DFT results

atomic O adsorbed on bare Cu2O(111) (coverage 0.81 per nm²) was studied in RPBE-D3//r2SCAN+rVV10 (remark: not checked against measurements; the gap nearly closes, so it's sensitive to the cell and method; the surface is metastable, as it has a lower form; a bond of the surface opens), where its adsorption energy (negative if bound) equals -3.80 eV and its adsorption energy (against half a free O2 molecule) equals -0.90 eV. Within RPBE-D3//r2SCAN+rVV10, CO adsorbed on bare anatase TiO2(101) (coverage 0.86 per nm², intact) is found to have an adsorption energy (negative if bound) of -0.34 eV. Within optB88-vdW//rev-vdW-DF2, cyclo[C(CH2CH3)(SiH3)CHCHCHCH] adsorbed on Si-terminated NiSi2(111) (remark: the same calculation in rev-vdW-DF2 missed its lab check) is found to have an adsorption energy (negative if bound) of -0.97 eV and a formation energy (against CH4(g), SiH4(g) and H2(g)) of 6.21 eV. Within RPBE-D3//r2SCAN+rVV10, acetylacetone (enol) adsorbed on GaN(0001), with NH2 on three in four of the top Ga atoms and NH3 on the rest (undissociated, 0.95 molecules/nm²) (remark: not checked against measurements; the slab has an unscreened polarization field) is found to have an adsorption energy (negative if bound) of -0.57 eV.